Simulation summary

| crystal | space group | system | method | remark | result |
|---|---|---|---|---|---|
| MoCrC2 | P-3m1 | (10-10) surface, 9.7 Å film | DFT (PBE) | doubtful | density of states within about 0.2 eV of the Fermi level 0.542 states/eV per atom |
| NbFeCoSi | F-43m | (110) surface plane, film thickness 6.2 Å | DFT (PBE) | - | density of states within about 0.2 eV of the Fermi level 0.861 states/eV per atom; spin polarisation near the Fermi level -2.39 %; largest spin moment on one atom 0.114 μB |
| TiNiGe2 | Pmn2_1 | (100) surface plane, film thickness 9.7 Å | DFT-LDA | - | density of states within about 0.2 eV of the Fermi level 0.558 states/eV per atom |
| Ca2PtZn | Amm2 | (010) surface, 8.5 Å film | BLYP | - | density of states within about 0.2 eV of the Fermi level 0.521 states/eV per atom |
| Sr2LaTaAs4 | C2/m | (100) surface, 14.3 Å film | vdW-DF2 | doubtful | density of states within about 0.2 eV of the Fermi level 0.290 states/eV per atom |
| CoNi2Si6 | I4/mmm | (100) surface plane, film thickness 5.7 Å | PW91 | - | density of states within about 0.2 eV of the Fermi level 0.501 states/eV per atom |
| B1 hafnium mononitride | - | (001) surface plane, film thickness 4.5 Å | DFT (PBE) | - | density of states within about 0.2 eV of the Fermi level 0.470 states/eV per atom |
| Fe2PtNi | Pmmm | (110) surface plane, film thickness 6.3 Å | DFT (PBE) | - | density of states within about 0.2 eV of the Fermi level 0.815 states/eV per atom; spin polarisation near the Fermi level -69.98 %; largest spin moment on one atom 2.926 μB |
| CoCuAl2 | P4/mmm | (110) surface plane, film thickness 8.2 Å | vdW-DF-cx | - | density of states within about 0.2 eV of the Fermi level 0.524 states/eV per atom; spin polarisation near the Fermi level -8.39 %; largest spin moment on one atom 0.428 μB |
| rutile vanadium dioxide | - | (001) surface plane, film thickness 5.7 Å | DFT-LDA | - | density of states within about 0.2 eV of the Fermi level 0.523 states/eV per atom; spin polarisation near the Fermi level 94.82 %; largest spin moment on one atom 1.233 μB |
| Co2ZrSi2 | I4/mmm | (100) surface, 7.4 Å film | DFT (PBE) | - | density of states within about 0.2 eV of the Fermi level 1.045 states/eV per atom |
| Li2AgCd | F-43m | - | DFT (PBEsol) | - | density of states within about 0.2 eV of the Fermi level 0.363 states/eV per atom; mean Fermi velocity 9.282 10⁵ m/s; shear modulus (Hill average) 12.77 GPa; Young's modulus (Hill average) 35.22 GPa; elastic constant C11 51.78 GPa; elastic constant C12 47.09 GPa |
| Au2AgSn | P-6m2 | (11-20) surface plane, film thickness 6.2 Å | DFT-LDA | - | density of states within about 0.2 eV of the Fermi level 0.333 states/eV per atom |
| C54 titanium digermanide | Fddd | - | DFT (PBEsol) | - | density of states within about 0.2 eV of the Fermi level 0.362 states/eV per atom |
| Ir2B3 | C2/m | (100) surface, 10.5 Å film | r2SCAN meta-GGA | - | density of states within about 0.2 eV of the Fermi level 0.245 states/eV per atom |
| MnCrGa2 | Fm-3m | - | DFT-LDA | - | density of states within about 0.2 eV of the Fermi level 0.737 states/eV per atom; mean Fermi velocity 3.199 10⁵ m/s; spin polarisation near the Fermi level -53.32 %; largest spin moment on one atom 2.000 μB |